| compound | symmetry | system | functional | remark | result |
|---|---|---|---|---|---|
| CuInSnTeSe₃ | No. 1 | - | DFT-HSE06 | - | formation energy per atom -0.45 eV per atom |
| Sc2IrPt | Cmmm | neutral H interstitial, 32-atom cell | DFT-r2SCAN | - | max. displacement of host atoms 0.211 Å |
| Ag₂HfCl₆ | - | Zn dopant on an Ag site (ZnAg) in a sheet, 1 in 8 | DFT-PBEsol | - | work function Φ 4.27 eV |
| scandium dioxide(010) | No. 12 | 5.0 Å film | r²SCAN+D3(BJ) | - | computed minimum direct band gap 2.890 eV |
| CdHgZn₆Te₇Se | No. 8 | - | DFT-HSE06 | doubtful: it includes the strain energy of another functional's geometry | mixing energy relative to CdHgZn₆Te₈ and CdHgZn₆Se₈ in the Cm structure 9.328 meV atom⁻¹ |
| LiVO₂ | No. 141 | - | DFT-HSE06 | - | density of electronic states g(E) within roughly 0.4 eV on either side of the Fermi level 0.006 states/eV per atom; highest spin magnetic moment among all atomic sites 1.607 μ_B |
| MgIrZn | - | thin film exposing the (110) face, about 9 Å thick, with In for the outermost Mg | DFT-r2SCAN | - | computed band gap Eg 0.00 eV |
| Ta3CN2 | P-6m2 | Si substituting for C, 1 in 8 | DFT-r2SCAN | - | lattice parameter a 2.989 Å; length of lattice vector c 17.41 Å; average nearest-neighbor distance at the 6-coordinate dopant site 2.386 Å; volumetric strain based on volume per atom 2.078 % |